{"compound": "FeAgI4", "space_group": "I-4, No. 82", "system": "Se_I defect, 25% Se doping", "method": "r2SCANh", "remark": "not the ground state; doubtful", "calculated maximum bandgap in the neighbourhood of the Fermi energy [eV]": 0.313, "calculated gap between the highest occupied and lowest unoccupied levels [eV]": 0.000}
{"compound": "SnGe3O8", "space_group": "Pmmm", "method": "HLE16", "calculated maximum bandgap in the neighbourhood of the Fermi energy [eV]": 1.487, "calculated gap between the highest occupied and lowest unoccupied levels [eV]": 1.487}
{"compound": "chalcopyrite ZnGeP2", "system": "Bi_Ge defect, 1 of 16 replaced", "method": "vdW-DF", "calculated maximum bandgap in the neighbourhood of the Fermi energy [eV]": 0.534, "calculated gap between the highest occupied and lowest unoccupied levels [eV]": 0.000, "lab value": "undoped ZnGeP2 (chalcopyrite, I-42d): band gap = 2.2 eV (298 K)"}
{"compound": "Ruddlesden-Popper Ni2K3F7", "system": "Ba_K defect (9-fold site), 1 of 6 replaced", "method": "DFT-HSE06", "remark": "not the ground state", "calculated maximum bandgap in the neighbourhood of the Fermi energy [eV]": 3.594, "calculated gap between the highest occupied and lowest unoccupied levels [eV]": 0.000, "total magnetic moment per cell [Bohr magnetons]": 7, "largest on-site spin moment [Bohr magnetons]": 1.700}